Computed values

amorphous HfO₂ surface bearing 6.7 OH groups per nm², reaction Hf(MeCp)2Me(OMe) → Hf(MeCp)2(OMe)* + Me* (Hf(MeCp)2Me(OMe) = methoxo(methyl)bis(methylcyclopentadienyl)hafnium), 10 Pa gas pressure, 1.19 nm² cell / transition-state theory on HSE06-D3(BJ)//r2SCAN+rVV10 (remark: r2SCAN+rVV10 missed its lab check on sticking probabilities; a lower path may exist; one patch of a glass that a learned potential made; other bonds change too; with estimated vibrations) / base-10 logarithm of the unimolecular rate constant from the adsorbed state in s⁻¹ at 250 °C -5.8
amorphous SiO2 with 4.1 OH per nm², reaction O-[C4H12NSi]* + Ru(dmpd)2 → O-Ru(dmpd)* + [C4H12NSi]dmpd (Ru(dmpd)2 = bis(2,4-dimethylpentadienyl)ruthenium) at a full inhibitor layer of bis(dimethylamino)dimethylsilane (bound by SiMe2(NMe2)2 + H* → SiC4H12N* + C2H7N; 2.1 per nm²), 1.45 nm² cell, gas at 10 Pa / transition-state theory on HSE06-D3(BJ)//r2SCAN+rVV10 (remark: not checked against measurements; a higher saddle may lie on the way; a spectator ligand has slipped on or left its metal; one patch of a glass that a learned potential made; the slab has a lower form; with estimated vibrations) / base-10 logarithm of the unimolecular rate constant from the adsorbed state in s⁻¹ at 250 °C -34.4
amorphous Al₂O₃ surface bearing 7.2 OH groups per nm², reaction O-H* + MoCl5 → O-MoCl4* + HCl at a full inhibitor layer of dichlorodimethylsilane (bound by SiMe2Cl2 + H* → SiC2H6Cl* + HCl; 3.6 per nm²), 10 Pa gas pressure, 1.11 nm² cell / transition-state theory on HSE06-D3(BJ)//r2SCAN+rVV10 (remark: not checked against measurements; from a constrained structure, not a true saddle; one patch of a glass that a learned potential made; the slab has a lower form; with estimated vibrations) / base-10 logarithm of the unimolecular rate constant from the adsorbed state in s⁻¹ at 400 °C -24.9
a-Si₃N₄ surface bearing 4.3 NH₂ groups and 4.3 NH groups per nm², reaction [C4H7O2]* + HfCl4 → Cl* + [C4H7O2]HfCl3 at a full inhibitor layer of butanoic acid (bound by nPrCOOH + NH2* → C4H7O2* + NH3; 4.3 per nm²), 10 Pa gas pressure, 1.16 nm² cell / transition-state theory on optB88-vdW//r2SCAN+rVV10 (remark: not checked against measurements; a higher saddle may lie on the way; an unconfirmed saddle; its edge-sharing tetrahedra may be unusually reactive; one patch of a glass that a learned potential made; the slab has a lower form; with estimated vibrations) / base-10 logarithm of the unimolecular rate constant from the adsorbed state in s⁻¹ at 250 °C -15.0